Calculated properties

r²SCAN gives Al8Si3C9 (space group R-3) a net magnetization of 0.00 μB/atom.
r²SCAN predicts that V18Si18As17Te (space group Cmm2) has a net magnetization of 0.00 μB/atom.
r²SCAN predicts that ilmenite-type AgSbO3 has a net magnetization of 0.00 μB/atom.
r²SCAN predicts that K2HfO3 (space group P63/mcm) has a net magnetization of 0.00 μB/atom.
BEEF-vdW gives Ir2BeSi (space group Fm-3m) a net magnetization of 0.00 μB/atom.
r²SCAN predicts that Zr20Sb12N3I (space group P-31m) has a net magnetization of 0.00 μB/atom.
r²SCAN gives BaIr3O6 (space group Cmcm) (remark: the magnetic order is undecided) a net magnetization of 0.10 μB/atom.
r²SCAN gives Ca2Ga2O5 (space group Ima2) a net magnetization of 0.00 μB/atom.
r2SCAN+rVV10 predicts that Rb3MgScHfO6 (space group P-6c2) has a net magnetization of 0.00 μB/atom.
r2SCAN+rVV10 gives BaSnN2 (space group R-3m) a net magnetization of 0.00 μB/atom.
r²SCAN gives K7Cu5Au24 (space group Immm) a net magnetization of 0.00 μB/atom.
rev-vdW-DF2 predicts that La2Nd4SiTe5 (space group P-3m1) (remark: 4f moments left out) has a net magnetization of 0.00 μB/atom.
r²SCAN gives MgNb2O6 (space group Pbcn) a net magnetization of 0.00 μB/atom.
r²SCAN gives Nb4WSiB2 (space group I4/mcm) a net magnetization of 0.00 μB/atom.
r²SCAN gives NaSc6N2 (space group P-3m1) (remark: the magnetic order is undecided) a net magnetization of 0.00 μB/atom.
r2SCANh predicts that BaCu16Hg7Ge8S32 (space group P-42m) has a net magnetization of 0.00 μB/atom.
r2SCAN+U+rVV10 predicts that Cu4GeO6 (space group C2) has a net magnetization of 0.00 μB/atom.
r2SCAN+rVV10 predicts that InAlO3 (space group Pnma) has a net magnetization of 0.00 μB/atom.
r2SCAN+U predicts that Cd2V2O7 (space group Fd-3m) has a net magnetization of 0.00 μB/atom.
HSEsol gives Ca2BiVO6 (space group Cmc21) a net magnetization of 0.00 μB/atom.
r²SCAN gives K2SnF4 (space group Cc) a net magnetization of 0.00 μB/atom.
r²SCAN predicts that zircon GdVO4 has a net magnetization of 0.00 μB/atom.
r2SCAN+rVV10 predicts that Ba2SrTeO6 (space group R-3) has a net magnetization of 0.00 μB/atom.
r²SCAN predicts that Mn3Fe9Co (space group P1) has a net magnetization of 2.20 μB/atom.
r²SCAN predicts that MoGe2 (space group P6222) has a net magnetization of 0.00 μB/atom.
r²SCAN gives Pd13Ge2 (space group P-1) a net magnetization of 0.00 μB/atom.
r²SCAN predicts that Co5Ga4Bi2 (space group C2/m) has a net magnetization of 0.00 μB/atom.
r²SCAN predicts that Cu6IrO8 (space group P-1) has a net magnetization of 0.07 μB/atom.
r²SCAN predicts that Bi2Sn2S5 (space group Pnma) has a net magnetization of 0.00 μB/atom.
r2SCAN+rVV10 gives KNbTe2 (space group P21/m) a net magnetization of 0.00 μB/atom.
r²SCAN predicts that FeCoAs (space group P-62m) has a net magnetization of 0.00 μB/atom.
r²SCAN predicts that Ba2La2Bi3 (space group R-3m) (remark: the magnetic order is undecided) has a net magnetization of 0.14 μB/atom.